Computed values

pre-reaction complex of the gas-phase oxidative addition Ru(CH2CHCH2)2 + Si2H6 → Ru(CH2CHCH2)2(SiH3)2, singlet | ωB97M-V//ωB97X-D3(BJ) (remark: not checked against measurements) | H_rel (298 K, separated reactants as zero) -136.2 kJ mol⁻¹
rock salt MgO, Al-Li pair (AlMg–LiMg), in its lowest form at each charge | r2SCAN meta-GGA (remark: not checked against measurements) | Ω_rel at q = 0 -4.8 Å³ | minimum dE_f/dε over defect orientations for biaxial tensile strain in the (001) plane, charge state 0 67 meV/% | upper bound over defect orientations of the formation energy change per unit tensile biaxial strain in the (001) plane, defect charge 0 75 meV/% | dE_f/dε for uniaxial stress ∥ [110] (ε > 0 in tension, q = 0, min. over orientations) 30 meV/% | rate of change of the formation energy with uniaxial-stress tensile strain along [110], q = 0, highest value over orientations 42 meV/%
(0001) facet of LaF3, ligand transfer F* + SiBr(CH3)3 → Br* + SiF(CH3)3, which hands Br to a top La atom (originally bonded to 9 F), 1.33 nm² cell | rev-vdW-DF2//r2SCAN+rVV10 (remark: not checked against measurements) | E_ads before reaction (negative = bound) -0.49 eV | reaction energy from the separated reactants to the separated products -0.54 eV | reaction energy with products still adsorbed, relative to the separated reactants -0.12 eV
amorphous HfO2 with 6.7 OH per nm², surface Hf atom (bonded to 6 O; 1.7 Å below the adsorbate-free surface's top heavy atom; one of 3 alike) beside reacted SiH2 (turned into H3OSi (with OH from the slab, on O)), coverage 0.84 per nm² | PBEsol ΔSCF on r2SCAN+rVV10 geometries (remark: its lab check passed, but had no case like this; one small patch, and a learned potential made the glass; other products may be lower; less sure, as electrons probably drifted into a level that the hole pulls down; less sure for a transition metal in a compound) | Hf 4f7/2 chemical shift referenced to the substrate's own Hf 4f7/2 line -0.43 eV
Si30B8O72 glass (a borosilicate with cation ratio B:Si = 4:15), reaction Si-O + HCl → Si-Cl + H-O of one molecule with one Si-O bond, at one 1.61 Å bond picked as typical, with the attacked Si bonded to 4 O, and the leaving O to 2 Si at an angle of 144° to the bond | PBE0-D3(BJ) on r2SCAN+rVV10 geometries (remark: barely checked against measurements; the glass is a bond-switching model; probably about 0.2 eV too low, to judge by coupled cluster on molecules) | energy of the activated complex relative to the free gas and the bare glass 1.55 eV | energy barrier relative to the most stable pre-reaction complex at the bond 1.95 eV
single N atom inserted into amorphous Ru72B28, mean over cells, without zero-point energy | PBEsol on rescaled r2SCAN geometries (remark: not checked against measurements; a most stable site has a host atom moved to another place, and a lower one may have been missed; a learned potential made the glass) | solution energy E_s per dissolved atom at the energetically preferred site, from N2 gas 0.00 eV
HfO4Zr [#7], Sc-vacancy pair (ScHf–VO), polar orthorhombic phase, Hf and Zr in alternate (001) planes, charge 0, spin 1/2, on the O site with 2 Hf and 1 Zr at a mean 2.11 Å, about C1 symmetry, nucleus: O with 1 Hf at 2.03 Å, 1 Zr at 2.13 Å and 1 Sc at 2.14 Å, 3.15 Å from the atom with the most spin | r2SCAN on HSE06 geometries | nuclear quadrupole coupling constant of ¹⁷O 0.74 MHz | ∫(ρ↑ − ρ↓) dV over the atom's Voronoi cell 0.040 electrons
monoclinic GaInO4Zn [#10], Ga-Li pair (GaZn–LiZn), Ga and Zn ordered in rows, charge +1, spin 1/2, about C1 symmetry, nucleus: Li with 4 O at 1.92 to 2.03 Å, part of the defect, 2.01 Å from the atom with the most spin | r2SCAN on HSE06 geometries | isotropic HFCC of ⁷Li -2.80 MHz | anisotropic ⁷Li hyperfine constant b (A∥ = a + 2b) 2.21 MHz | ⁷Li quadrupole coupling constant (QCC) -0.12 MHz | ∫(ρ↑ − ρ↓) dV over the atom's Voronoi cell -0.005 electrons
hydroxylated α-Al2O3(0001), with 15.3 bridging OH per nm², O atom (in C4H10AlO4; bonded to C and O; accepting an H bond from O) of the adsorbed product of the step O-AlMe(OiPr)* + O3 → O-Al(OiPr)(OOOMe)* (earlier: AlMe2(OiPr) monomer binds at O-H and loses Me as CH4), coverage 0.73 per nm² | r2SCAN ΔSCF on r2SCAN+rVV10 geometries (remark: its lab check passed, but had no case like this; the product may have lower forms; less sure, as electrons probably drifted into a level that the hole pulls down) | O 1s core-level binding energy (CLBE, from the surface's pre-adsorption vacuum level, aligned to one measured peak) 537.63 eV | O 1s chemical shift referenced to the substrate's own O 1s line 3.39 eV | final-state relaxation term in BE(O 1s) − BE(substrate O 1s) 0.02 eV
amorphous ZrO2 on amorphous Al2O3, O atom (bonded to 2 Al at 1.79 to 1.98 Å and 1 Zr at 2.04 Å; 4.8 Å from the defect's centre; 0.2 Å into the amorphous Al2O3 from the interface) at an O vacancy (charge 0; 0.9 Å into the amorphous Al2O3 from the interface) in a stack | PBEsol ΔSCF on HSE06 geometries (remark: atoms' shifts narrowly missed their lab check; one small model of the interface; includes a wider rearrangement of the stack; includes this model's interface dipole) | O 1s XPS peak shift toward higher binding energy from the average position inside the amorphous ZrO2 before the defect is introduced 0.31 eV | initial-state term of the O 1s XPS chemical shift, measured from the mean peak position within the amorphous ZrO2 layer of the model without the defect -0.26 eV | final-state contribution to the O 1s core-level shift relative to the mean line inside defect-free amorphous ZrO2 0.57 eV
the reaction HCHO* → CH2* + O* on Rh(111) precovered with 3.0 PF3 per nm², 1.01 nm² cell | harmonic transition-state theory on r2SCAN+rVV10//rev-vdW-DF2 (remark: the same calculation in rev-vdW-DF2 missed its lab check on clean surfaces' barriers; the slab's lower magnetic state isn't used) | log10 of the forward rate constant in s⁻¹ at 200 °C 1.9 | log10 of the forward rate constant in s⁻¹ at 300 °C 3.9 | log10 of the forward rate constant in s⁻¹ at 400 °C 5.3 | 300 °C reverse rate constant per site at unit coverages, log10(k/s⁻¹) -0.1
gaseous Nb(OMe), name: methoxoniobium | binary-encounter-Bethe (BEB) theory on G0W0 levels//ωB97X-D3(BJ) (remark: not checked against measurements) | total EI cross section (50 eV) 12.0 Å² | total EI cross section (70 eV) 12.2 Å² | total EI cross section (100 eV) 11.7 Å² | total EI cross section (200 eV) 9.12 Å² | total EI cross section (500 eV) 5.32 Å² | total EI cross section (1000 eV) 3.22 Å²
GaN, layered hexagonal, buckling suppressed by constraint, cation-site dopants Li (8.33%) and Ti (16.7%), stress-free, one quasi-random Ga36Ti8Li4N48 cell | r2SCAN meta-GGA (remark: not checked against measurements) | ΔE relative to wurtzite 294.9 meV per formula unit
amorphous Al2O3 on amorphous InGaZnO4, Ga atom (bonded to 4 O at 1.80 to 1.94 Å; bonded to the added O; 5.4 Å into the amorphous InGaZnO4 from the interface) at interstitial O (charge 0; 5.3 Å into the amorphous InGaZnO4 from the interface) in a stack | HSE06 ΔSCF (remark: atoms' shifts narrowly missed their lab check; one small model of the interface; includes a wider rearrangement of the stack) | Ga 2p XPS peak shift toward higher binding energy from the average position inside the amorphous InGaZnO4 before the defect is introduced 0.05 eV
Ge-I, substitutional Pd impurity (PdGe), in its lowest form at each charge | HSE06 hybrid DFT (remark: the spin is unsure) | lowest diagonal component of the elastic dipole tensor in its principal axes, for charge state -1 and a Fermi level at the valence band edge (positive if it swells the crystal) -6.6 eV | intermediate principal value of the elastic dipole tensor (positive = expansive) for charge state -1, Fermi level at the VBM -1.9 eV | largest eigenvalue of the defect force-dipole tensor at charge -1, with the Fermi level at the valence band edge (positive when the defect expands the lattice) 7.5 eV
bixbyite O3Y2, Sb-for-Y substitution (SbY), charge -3, spin 1/2, on the Y site with 6 O at a mean 2.28 Å, about C2 symmetry, nucleus: Y with 6 O at 2.19 to 2.35 Å, 5.85 Å from the atom with the most spin, mean of 2 alike | HSE06 hybrid DFT (remark: this charge is never the stable one) | ∫(ρ↑ − ρ↓) dV over the atom's Voronoi cell 0.003 electrons | N_s↑ − N_s↓ in the atom's PAW sphere 0.001 electrons | site-projected net spin of p character (PAW sphere) 0.001 electrons | d-orbital spin population in the atom's PAW sphere 0.003 electrons
hydroxylated m-ZrO2(-111) (4.5 bridging OH nm⁻²), reaction O-Ti(NMe2)3* + H2O → O-Ti(NMe2)2(OH)* + HNMe2 (co-reactant's ligand exchange; following O-H* + Ti(NMe2)4 → O-Ti(NMe2)3* + HNMe2; the grafted Ti is bonded to two O of the surface), 1.33 nm² cell | rev-vdW-DF2//r2SCAN+rVV10 (remark: not checked against measurements) | adsorption energy E_ads of the reactant (negative = exothermic) -1.07 eV | reaction energy from separated reactants to separated products -0.53 eV | energy of reaction ΔE_r at the most favourable site studied (reactants and products both separated) -0.82 eV | relative energy of the adsorbed product state before desorption (separated reactants = 0) -0.35 eV
Ca-alloyed rock-salt BaO containing 4 Ca in place of Ba per 16 formula units, one quasi-random cell, stress-free, space group P1 | r2SCAN+rVV10 (remark: not checked against measurements) | VBM O fraction 0.87 | VBM Ba fraction 0.13 | Ba weight at the conduction band minimum (CBM) 0.76 | Ca weight at the conduction band minimum (CBM) 0.16 | O weight at the conduction band minimum (CBM) 0.08
oxygen interstitial near the heterointerface of an amorphous HfO2 film on amorphous Al2O3, 1.8 Å into the amorphous HfO2 from interface 1, bonded to 2 Al + 1 O at charge +2, bonded to 4 Al at charge -2 | HSE06 hybrid DFT (remark: one site in one model; its depth differs with its charge; this method missed its lab check) | isotropic O-17 hyperfine coupling constant of the atom with the largest spin density, charge state -1 -55.8 MHz
SiH3N(CH3)2* → N(CH3)2* + SiH3* on silicon-terminated tetragonal MoSi2(112) with 19.4 preadsorbed Mo/nm², 1.24 nm² cell | harmonic transition-state theory on rev-vdW-DF2 (remark: this method missed its lab check on clean surfaces' barriers; the surface itself rearranges; the layer rearranges into a lower form than its reference; an adsorbed state may be short-lived; it may split as it lands; the barrier may be too high, as the path starts above the reactants' lowest state; the layer rearranges into a higher form than its reference, and a lower one may exist; may be too fast, as any rise to the separated fragments isn't counted) | log10 of the forward rate constant in s⁻¹ at 200 °C -0.2 | log10 of the forward rate constant in s⁻¹ at 300 °C 2.1 | log10 of the forward rate constant in s⁻¹ at 400 °C 3.7
gas-phase formation of RuH(O)F3 and GeH3F from RuOF4 and GeH4 via ligand exchange | ωB97M-V on a saddle from the learned potential OrbMol-v2 (remark: not checked against measurements; DFT didn't confirm this saddle) | singlet TS electronic energy with respect to the isolated reactants 30.9 kJ mol⁻¹
one S atom on free-standing monolayer 1H-MoS2 with O in place of one S of the upper face | RPBE-D3(0) on r2SCAN+rVV10 geometries (remark: barely checked against measurements; a lower state that displaces an atom of the sheet isn't counted) | adsorption energy at the most favorable site (isolated-atom reference, positive if exothermic) 2.01 eV | deepest-site energy with respect to the adsorbed atom on the undefected layer 0.03 eV
Zn substituting for Hf near the a-HfO2/a-InGaZnO4 interface, 1.3 Å into the amorphous HfO2 from interface 2, at a site bonded to 6 O | r2SCAN meta-GGA (remark: one site in one model; shallow levels aren't counted; includes a wider rearrangement of the stack) | stable charge state q at E_F = E_V (amorphous InGaZnO4) 2 e | q(E_F = E_CBM), a-InGaZnO4 -2 e
interstitial O in amorphous Ga-Zn oxide (Ga:Zn = 1:5), at a site where it rests at charge 0 as a peroxide ion, with O bonded to Zn at 2.02 Å, Zn at 2.03 Å, Zn at 2.10 Å, and O bonded to Zn at 1.96 Å, Zn at 2.16 Å | HSE06 hybrid DFT (remark: a learned potential made the glass; not checked against measurements, and a related check on crystals missed; one site in one model; a lower form exists; includes a lasting rearrangement of the glass) | ε(0/2−) − E_v 1.41 eV
RuCp2 adsorbed on α-cristobalite SiO2(101) with 4.9 OCH3 per nm², coverage 0.61 per nm², intact | r2SCAN+rVV10 (remark: not checked against measurements; distant slab atoms move, so it may depend on the cell's size) | E_ads (negative for stable adsorption) -0.55 eV
aqueous cleavage of the In-O bond of In(OH)2(H2O)-OSn(OH)3 (a cluster model of an oxide of In, Ga, Zn or Sn, such as IGZO or ITO) by H2O2 (keeping its O-O bond), 3 further explicit waters, etchant at 1 mol/L, an alternative to the lowest path found, a path on which the metal first binds the new group | LC-ωPBE-D3(BJ)/SMD//B3LYP-D4 (remark: this method missed its lab check; the metal has fewer neighbors than in many solids, so may react far more easily than its film; the metal may hold too few waters; ωB97M-V's barriers on metals are below measured ones; forms with a further bridge, which can be much lower, were left out) | Δ‡G at 25 °C (greatest increase from the reactants or any preceding local minimum) 58.6 kJ mol⁻¹
CH3 adsorbed on Al/Sc-terminated Al3Sc(111) precovered with 3.0 (Cp) per nm², 2.03 nm² cell | r2SCAN+rVV10//rev-vdW-DF2 (remark: the same calculation in rev-vdW-DF2 missed its lab check on clean surfaces; the surface itself rearranges; may include a further rebuilding of the surface; the clean surface's cell may differ in width) | change in adsorbate binding energy from the clean surface (positive = weakened, negative = strengthened) 0.18 eV
orthorhombic antipolar HfO2 (space group No. 61, Pbca) containing lanthanum on 12.5% of its cation sites and charge-balancing oxygen vacancies on 3.12% of its O sites, clamped to the polar phase's (001) plane at -2% biaxial strain, in its own lowest orientation, one quasi-random Hf28La4O62 cell | HSE06 on r2SCAN+rVV10 geometries (remark: not checked against measurements; the polar phase is strongly distorted) | total energy difference with respect to the Pca2_1 ferroelectric film -34.8 meV per formula unit
surface reaction Mo((CH3)3CN)2(N(CH3)2)2* -> Mo((CH3)3CN)(N(CH3)2)2* + (CH3)3CN* on CO/Mo(321) at 5.4 CO per nm², 1.67 nm² cell | r2SCAN+rVV10//rev-vdW-DF2 (remark: the same calculation in rev-vdW-DF2 missed its lab check on clean surfaces' barriers; the barrier may be far too high, as the path may not begin at the reactant's lowest pose; the layer rearranges into a higher form than its reference, and a lower one may exist) | activation energy from the adsorbed reactant 0.64 eV | E_TS relative to the gas-phase reactant -3.13 eV
polar orthorhombic (Pca21) HfO2 with Y on 6.25% of the cation sites and compensating vacancies on 1.56% of the O sites, (111) film at +2% biaxial strain, one quasi-random Hf30Y2O63 cell, uniform polarization reversal with the polar and spacer layers swapping roles | r2SCAN meta-GGA (remark: not checked against measurements; another path to the same state is lower) | polarization switching barrier 48.4 meV per formula unit
vitreous LaAlO3, one Ne atom, at one cell's lowest site, centred 2.4 Å from the nearest atom of the undisturbed glass, closest contact Ne to O 2.60 Å | rev-vdW-DF2 on r2SCAN+rVV10 geometries (remark: not checked against measurements; a learned potential made the glass) | energy of solution from the gas phase (negative if energetically favourable) 0.29 eV
bixbyite In2O3 [#206], Br-for-O substitution (BrO), charge +2, spin 1/2, about C1 symmetry, nucleus: O with 4 In at 2.27 to 2.54 Å and 1 Br at 2.36 Å, with the most spin | DD-PBE0 on HSE06 geometries | ¹⁷O Fermi contact term -63.9 MHz | axial component of the ¹⁷O hyperfine tensor, (A∥ − A_iso)/2 -99.0 MHz | nuclear quadrupole coupling constant of ¹⁷O -10.4 MHz | ∫(ρ↑ − ρ↓) dV over the atom's Voronoi cell 0.620 electrons